{"formula": "ordered Hf0.5Zr0.5O2", "sg": "Pc, #7", "case": "C–La defect pair (C_O–La_Zr), polar orthorhombic phase, Hf and Zr in alternate (001) planes, charge 0, spin 1/2, on the O site with 1 Hf and 2 Zr at a mean 2.11 Å, about C1 symmetry, nucleus: Hf with 6 O at 1.99 to 2.28 Å and 1 C at 2.16 Å, 2.16 Å from the atom with the most spin", "xc": "HSE06", "remark": "the isotropic part lacks core polarization", "smallest-magnitude principal value of the ¹⁷⁷Hf hyperfine tensor [MHz]": -11.6, "hafnium-177 hyperfine interaction tensor eigenvalue with the middle absolute value [MHz]": -12.9, "largest-magnitude principal value of the ¹⁷⁷Hf hyperfine tensor [MHz]": -13.7}
{"formula": "monoclinic HfO2", "case": "Zr–vacancy defect pair (Zr_Hf–V_O), charge +1, spin 1/2, on the O site with 3 Hf at a mean 2.08 Å, about C1 symmetry, nucleus: Hf with 6 O at 2.03 to 2.22 Å, 3.43 Å from the atom with the most spin", "xc": "HSE06", "remark": "the isotropic part lacks core polarization", "smallest-magnitude principal value of the ¹⁷⁷Hf hyperfine tensor [MHz]": 44.0, "hafnium-177 hyperfine interaction tensor eigenvalue with the middle absolute value [MHz]": 47.9, "largest-magnitude principal value of the ¹⁷⁷Hf hyperfine tensor [MHz]": 72.5}
{"formula": "HfSiO4", "sg": "I41/amd", "case": "Fe on Hf's site, charge -1, spin 5/2, about D2d symmetry, nucleus: Hf with 8 O at 2.06 to 2.28 Å, 3.56 Å from the atom with the most spin, mean of 4 alike", "xc": "HSE06", "remark": "hardly checked against measurements for such a metal; the isotropic part lacks core polarization", "smallest-magnitude principal value of the ¹⁷⁷Hf hyperfine tensor [MHz]": -0.57, "hafnium-177 hyperfine interaction tensor eigenvalue with the middle absolute value [MHz]": -0.77, "largest-magnitude principal value of the ¹⁷⁷Hf hyperfine tensor [MHz]": -0.89}